Computed values

crystal, case, functional, remark, result
Mg substituting for Rh at the Σ3 (111)[1-10] symmetric tilt grain boundary in CsCl-type RhAl, "substituting on the most open Rh site, one solute atom per 0.61 nm²", r²SCAN, not checked against measurements, segregation energy from substitutional solution in the RhAl bulk (negative when the solute is bound) -1.26 eV
P substituting for Rh at the coincidence interface of RhAl(110) with O-terminated α-quartz SiO2(0001), "one solute atom per 1.25 nm², matched at 10:6 surface cells, rotated by 0°, SiO2 strained by 0.9% and -1.1%", r²SCAN, "not checked against measurements; an idealized interface, with no sites tried inside the SiO2; the partner has distorted", solute segregation energy to the energetically preferred site from a substitutional site in bulk RhAl (negative if bound) -6.40 eV